Computed values

Formula	Symmetry	Method	vL (polycrystal) [km s⁻¹]	S-wave velocity VS of the polycrystalline aggregate [km s⁻¹]	Elastic Debye temperature [K]
ZnAl31As31Po	R3m	r²SCAN, from the elastic constants	5.86	3.36	387